formula & case & method & remark & result \\
\hline
HNMe2 adsorbed on bare MgO(100) & intact molecule, surface coverage 0.71 nm^-2 & r2SCAN+rVV10 & - & total Bader charge summed over the adsorbate atoms, net of nuclear charge -0.03 e; adsorption-induced vacuum level shift -0.41 eV \\
pyridine adsorbed on fluorinated anatase TiO2(101), with 5.2 terminal F and 5.2 bridging F per nm² & intact molecule, surface coverage 0.86 nm^-2 & r2SCAN+rVV10 & - & total Bader charge summed over the adsorbate atoms, net of nuclear charge 0.22 e; adsorption-induced vacuum level shift -1.51 eV \\
CH2CHCHC(ads) on hex. MoSi2(10-11) (Si-term.) & - & rev-vdW-DF2 & - & q_Bader(ads) -2.24 e; work function change upon adsorption at one adsorbate per 1.07 nm² -0.54 eV; harmonic ν_max of the adsorbate 3058 cm-1 \\
HNEt2 adsorbed on hydroxylated monoclinic HfO2(-111), with 2.3 terminal OH and 2.3 bridging OH per nm² & intact molecule, surface coverage 0.76 nm^-2 & r2SCAN+rVV10 & - & total Bader charge summed over the adsorbate atoms, net of nuclear charge 0.07 e; adsorption-induced vacuum level shift -0.54 eV \\
θ-TaN(0001) with a full layer of NH in the next N sites and adsorbed H2 & intact molecule, surface coverage 1.12 nm^-2 & r2SCAN+rVV10 & an idealized termination & total Bader charge summed over the adsorbate atoms, net of nuclear charge 0.00 e; Φ(with adsorbate) − Φ(without adsorbate) 0.01 eV \\
cyclo[BBB](ads) on Mo(110) & - & rev-vdW-DF2 & - & q_Bader(ads) -1.24 e; work function change upon adsorption at one adsorbate per 1.12 nm² 0.11 eV; harmonic ν_max of the adsorbate 928 cm-1 \\
H2O2 on free-standing graphene & intact molecule, surface coverage 0.77 nm^-2 & r2SCAN+rVV10 & - & total Bader charge summed over the adsorbate atoms, net of nuclear charge -0.02 e; Φ(with adsorbate) − Φ(without adsorbate) 0.13 eV \\
HfCl4 adsorbed on GaAs(100)-(2×2), ending in As-S pairs & intact molecule, surface coverage 0.78 nm^-2 & r2SCAN+rVV10 & - & total Bader charge summed over the adsorbate atoms, net of nuclear charge -0.08 e; adsorption-induced vacuum level shift 0.32 eV \\